compound & symmetry & method & remark & theoretical gap between filled and empty bands at the mesh's k-points, which can be wider than the band gap (0 if under 0.1 eV) [eV] \\
\hline
tetragonal Ni$_3$Hf$_4$As$_6$P$_2$ & #115 & GGA-PBE & - & 0.00 \\
PbMnCO4 & Pnma & PBE+U & - & 2.23 \\
orthorhombic CrRuSr$_3$O$_7$ & #38 & r²SCAN & - & 0.00 \\
V4AgO10 & Cm & r²SCAN & - & 0.00 \\
YNi9In2 & P4/mbm & GGA-PBE & - & 0.00 \\
monoclinic HfCrF$_7$ & #4 & r²SCAN & - & 2.42 \\
rhombohedral Cr$_5$Ba$_6$O$_{15}$ & #155 & r²SCAN & - & 0.21 \\
cubic Fe$_2$Hf$_4$B & #227 & GGA-PBE & - & 0.00 \\
hexagonal Fe$_3$Ba$_4$F$_{14}$ & #189 & r²SCAN & - & 1.32 \\
cubic CrRb$_2$CsO$_3$ & #198 & r²SCAN & - & 0.97 \\
tetragonal Al$_8$Cr$_4$Y & #139 & GGA-PBE & - & 0.00 \\
Cs2RbCoF5 & P4/mbm & PBE+U & - & 3.17 \\
Ni$_{16}$Ta$_6$Si$_7$ G phase & - & GGA-PBE & - & 0.00 \\
HgCo3Mn4O12 & Im-3 & PBE+U & - & 0.00 \\
tetragonal VRuFeO$_6$ & #102 & PBE+U & - & 0.00 \\
rhombohedral V$_3$MnNa$_2$O$_8$ & #161 & r²SCAN & - & 0.69 \\
orthorhombic Co$_3$GdSi$_2$ & #74 & PBE+U & - & 0.00 \\
KMnAl₁₀O₁₇ & R3m, #160 & r²SCAN & - & 0.00 \\
orthorhombic W$_2$GdLaN$_6$ & #38 & PBE+U & - & 0.00 \\
trigonal Fe$_2$Li$_4$SiGe & #164 & GGA-PBE & - & 0.00 \\
Sm₂NiSe₄ & Fd3̄m, #227 & GGA-PBE & 4f levels left out & 0.00 \\
monoclinic W$_3$VCs$_2$O$_{12}$ & #8 & r²SCAN & - & 0.34 \\
murdochite-type MnNi$_6$O$_8$ & - & PBE+U & - & 2.26 \\
orthorhombic VFeLi$_2$F$_7$ & #44 & r²SCAN & - & 0.17 \\
monoclinic Ni$_3$CoAg$_4$O$_8$ & #12 & r²SCAN & - & 0.00 \\
K₃Na₃CoO₄ & P6₃mc, #186 & PBE+U & - & 0.84 \\
orthorhombic Zn$_{10}$Rh$_2$Eu & #63 & PBE+U & - & 0.00 \\
monoclinic FeCrMgO$_4$ & #15 & r²SCAN & - & 1.22 \\
HoFe₃Si₇ & R3̄c, #167 & GGA-PBE & 4f levels left out & 0.00 \\
rhombohedral RhGdSr$_3$O$_6$ & #167 & PBE+U & - & 2.06 \\
orthorhombic Mn$_4$Lu$_2$Sr$_2$O$_{11}$ & #65 & r²SCAN & - & 0.00 \\
Li5VO5 & C2/c & r²SCAN & - & 2.69 \\